Q: What does scalar-relativistic MP2 give for an isolated pair of neutral Cr and Ir atoms (lowest electronic state found, relative to the separate atoms) (remark: not checked against measurements)?
A: The interaction energy ΔE_int at 0.9 Å is 226.1 eV.

Task: estimate the scalar-relativistic CCSD(T) result for an isolated pair of neutral F and Fe atoms (lowest electronic state found, relative to the separate atoms) (remark: not checked against measurements).
Answer: interaction energy ΔE_int at 0.125 Å 11315.9 eV, interaction energy ΔE_int at 0.15 Å 8185.9 eV, interaction energy ΔE_int at 0.2 Å 4646.2 eV, interaction energy ΔE_int at 0.25 Å 2881.9 eV, interaction energy ΔE_int at 0.3 Å 1922.6 eV and interaction energy ΔE_int at 0.35 Å 1346.1 eV

Q: What does scalar-relativistic ωB97M-V give for a pair of neutral Nb and Bi atoms in vacuum (lowest-lying state found, measured from the free-atom dissociation limit) (remark: not checked against measurements)?
A: The interaction energy ΔE_int at 0.9 Å is 470.3 eV and the interaction energy ΔE_int at 1 Å is 300.2 eV.

Task: estimate the scalar-relativistic PBE0 result for an isolated neutral Cu–Cu atom pair (lowest-lying state found, measured from the free-atom dissociation limit) (remark: not checked against measurements).
Answer: interaction energy ΔE_int at 0.6 Å 686.5 eV, interaction energy ΔE_int at 0.7 Å 407.0 eV, interaction energy ΔE_int at 0.8 Å 244.1 eV, interaction energy ΔE_int at 0.9 Å 145.8 eV, interaction energy ΔE_int at 1 Å 88.60 eV and interaction energy ΔE_int at 1.1 Å 54.52 eV

Q: What does scalar-relativistic LDA give for a pair of neutral Nb and Cd atoms in vacuum (lowest-lying state found, measured from the free-atom dissociation limit) (remark: not checked against measurements)?
A: The interaction energy ΔE_int at 0.3 Å is 11485.8 eV, the interaction energy ΔE_int at 0.35 Å is 7894.2 eV, the interaction energy ΔE_int at 0.4 Å is 5442.3 eV, the interaction energy ΔE_int at 0.45 Å is 3857.8 eV, the interaction energy ΔE_int at 0.5 Å is 2832.2 eV and the interaction energy ΔE_int at 0.6 Å is 1627.2 eV.

Q: What does scalar-relativistic LDA give for a pair of neutral Ni and Au atoms in vacuum (lowest-lying state found, measured from the free-atom dissociation limit) (remark: not checked against measurements)?
A: The interaction energy ΔE_int at 1.4 Å is 22.87 eV, the interaction energy ΔE_int at 1.5 Å is 12.94 eV, the interaction energy ΔE_int at 1.6 Å is 6.566 eV, the interaction energy ΔE_int at 1.8 Å is -0.051 eV, the interaction energy ΔE_int at 2 Å is -2.504 eV and the interaction energy ΔE_int at 2.2 Å is -3.174 eV.

Task: estimate the scalar-relativistic CCSD(T) result for an isolated pair of neutral Li and Mg atoms (lowest electronic state found, relative to the separate atoms) (remark: not checked against measurements).
Answer: interaction energy ΔE_int at 0.25 Å 587.4 eV, interaction energy ΔE_int at 0.3 Å 413.3 eV, interaction energy ΔE_int at 0.35 Å 309.4 eV, interaction energy ΔE_int at 0.4 Å 239.7 eV, interaction energy ΔE_int at 0.45 Å 185.9 eV and interaction energy ΔE_int at 0.5 Å 143.5 eV

Task: estimate the scalar-relativistic PBE0 result for a pair of neutral Ge and Cd atoms in vacuum (lowest-lying state found, measured from the free-atom dissociation limit) (remark: not checked against measurements).
Answer: interaction energy ΔE_int at 1.4 Å 28.33 eV, interaction energy ΔE_int at 1.5 Å 18.31 eV, interaction energy ΔE_int at 1.6 Å 11.78 eV, interaction energy ΔE_int at 1.8 Å 4.572 eV, interaction energy ΔE_int at 2 Å 1.341 eV and interaction energy ΔE_int at 2.2 Å -0.070 eV